Computed values

| Compound | Symmetry | Case | Method | Remark | Surface energy [J/m2] |
|---|---|---|---|---|---|
| Mg₄ScRh₅(110) surface | P4/mmm | 8.8 Å thick film | DFT (LDA) | doubtful: it includes the strain energy of another functional's geometry | 2.01 |
| SrCaAg₃(001) surface | Cmcm | 9.3 Å thick film | DFT-PBEsol | - | 0.79 |
| BeTl₂SiTe₄(100) surface | I4̄2m | 8.3 Å thick film | PET-OMat-S (machine-learned potential) | - | 0.12 |
| TiWO₃(100) surface | C2/m | 5.2 Å thick film | hybrid DFT (HSE06) | doubtful: it includes the strain energy of another functional's geometry | 1.24 |
| Mg₂NbIr(110) surface | F4̄3m | 9.0 Å thick film | r2SCAN+rVV10 | doubtful: it includes the strain energy of another functional's geometry | 1.95 |
| IrAu2Zn5 | I4/mmm | (100) surface, 8.0 Å film | DFT (r2SCAN) | doubtful: the cells may differ in a second way, such as a distortion that only some of them made, so their differences needn't come from the stated change | 1.11 |
| IrPd2Sn4 | R-3m | (11-20) surface, 10.5 Å film | PET-OMat-S (machine-learned potential) | - | 0.82 |
| Pb₄CdS₅(100) surface | Immm | 6.1 Å thick film | PET-MAD-S 1.6 (machine-learned potential) | - | 0.71 |
| Sr₄Sn₂Bi₅(001) surface | P2/m | 9.9 Å thick film | hybrid DFT (HSE06) | doubtful: it includes the strain energy of another functional's geometry | 0.42 |
| Li₄BaBi₂(101̄0) surface | R3̄m | 7.0 Å thick film | DFT (r2SCAN) | doubtful: the cells may differ in a second way, such as a distortion that only some of them made, so their differences needn't come from the stated change | 0.71 |
| ReFeP(010) surface | Pnma | 7.5 Å thick film | DFT (LDA) | doubtful: it includes the strain energy of another functional's geometry | 3.53 |
| BaRh₂B₂(101) surface | I4/mmm | 7.3 Å thick film | r2SCAN+SOC | doubtful: it includes the strain energy of another functional's geometry | 1.44 |
| Ba₂Ca₃Ag₂(110) surface | C2/m | 4.2 Å thick film | PET-MAD-S 1.6 (machine-learned potential) | - | 0.54 |
| orthorhombic BaVS₃(110) surface | - | 17.2 Å thick film | MACE-MPA-0 (machine-learned potential) | - | 0.27 |
| PtNi₂CuAl₄(110) surface | P4mm | 4.1 Å thick film | MACE-MPA-0 (machine-learned potential) | - | 1.32 |
| Sc₆In₂N(111) surface | Fm3̄m | 15.4 Å thick film | HISS | doubtful: it includes the strain energy of another functional's geometry | 1.18 |
| A-type Tb₂O₃(0001) surface | - | 5.8 Å thick film | rMS-RPBEl | doubtful: it includes the strain energy of another functional's geometry | 0.51 |
| Cs2HgSnTe4 | I-42m | (100) surface, 9.0 Å film | r2SCAN+D3(BJ) | - | 0.27 |
| Co₂Al(100) surface | Cmmm | 4.0 Å thick film | PET-OMat-S (machine-learned potential) | - | 2.04 |
| Sc₂ZrCoCu₂Al₃(010) surface | Amm2 | 17.0 Å thick film | DFT-PBEsol | - | 1.67 |
| Cs₂SnCl₄Br₂(100) surface | I4/mmm | 15.0 Å thick film | N12 | doubtful: it includes the strain energy of another functional's geometry | 0.04 |
| K₂TlCl₃(001) surface | Immm | 6.7 Å thick film | hybrid DFT (HSE06) | - | 0.27 |
| HfV₂WN₂(110) surface | P4mm | 4.3 Å thick film | DFT-PBEsol | - | 2.14 |
| La₃NiSi₃(010) surface | Imm2 | 4.3 Å thick film | DFT (r2SCAN) | - | 1.26 |